DFT results

When Cr7Mg16N24Se [Pm, no. 6] is calculated with r2SCAN, the theoretical E_g is 0.00 eV.

We ran evGW0 on corundum-type Mg4Ta2O9 [P-3c1] and found that its theoretical E_g is 7.36 eV.